First-principles data

With r²SCAN ΔSCF on HSE06 geometries, we obtain for a Ge atom (bonded to 4 O at 1.72 to 1.74 Å; 3.7 Å from the defect's centre; 3.1 Å into the amorphous GeO2 from the interface) at interstitial H (charge -1; 3.9 Å into the amorphous GeO2 from the interface) in a stack of GeO2-on-germanium system with (001) substrate orientation (remark: atoms' shifts narrowly missed their lab check; one small model of the interface; a bond of the stack has broken) a Ge 2p CLS vs. the same atom with the defect absent of -0.17 eV.